Task: estimate the harmonic transition-state theory on optB88-vdW//rev-vdW-DF2 result for the decomposition of chemisorbed or physisorbed CH3CH(CH3)NCCH2 to surface-bound CH3C(CH3)NCCH2 and H on Ni/Si-terminated NiSi(111) (remark: the same calculation in rev-vdW-DF2 missed its lab check on barriers).
Answer: log10 of the forward rate constant in s⁻¹ (200 °C) 3.9, log10 of the forward rate constant in s⁻¹ (300 °C) 5.6, log10 of the forward rate constant in s⁻¹ (400 °C) 6.7, log10 of the backward rate constant in s⁻¹ (300 °C, per site at unit coverages) 6.1 and log10 of the reaction probability per collision from the gas (300 °C) 0.0

Task: estimate the harmonic transition-state theory on RPBE//rev-vdW-DF2 result for the reaction CH3NC(CH)O* + O* → CH3NC(C)O* + OH* on Ru(10-11).
Answer: log10 of the forward rate constant in s⁻¹ (200 °C, per site at unit coverages) 0.3, log10 of the forward rate constant in s⁻¹ (300 °C, per site at unit coverages) 2.5, log10 of the forward rate constant in s⁻¹ (400 °C, per site at unit coverages) 4.1 and log10 of the backward rate constant in s⁻¹ (300 °C, per site at unit coverages) 4.1

Q: What does harmonic transition-state theory on rev-vdW-DF2 give for the reaction TiNCl* + H* → TiN* + HCl* on N/Ti-terminated TiN(100) (remark: this method missed its lab check on barriers; freeing the products takes more than this barrier; a lower minimum lies just before the saddle; only an estimate, as no saddle converged; a reactant or product has no intact minimum)?
A: The log10 of the forward rate constant in s⁻¹ (200 °C, per site at unit coverages) is -8.0, the log10 of the forward rate constant in s⁻¹ (300 °C, per site at unit coverages) is -4.1 and the log10 of the forward rate constant in s⁻¹ (400 °C, per site at unit coverages) is -1.4.

Task: estimate the harmonic transition-state theory on rev-vdW-DF2 result for the dissociation of adsorbed CH3Cl into adsorbed CH3 and Cl on Si/Ti-terminated C54 TiSi2(131) (a < b < c setting) (remark: this method missed its lab check on barriers).
Answer: log10 of the forward rate constant in s⁻¹ (200 °C) 8.4, log10 of the forward rate constant in s⁻¹ (300 °C) 9.4, log10 of the forward rate constant in s⁻¹ (400 °C) 10.1, log10 of the backward rate constant in s⁻¹ (300 °C, per site at unit coverages) -6.2 and log10 of the reaction probability per collision from the gas (300 °C) 0.0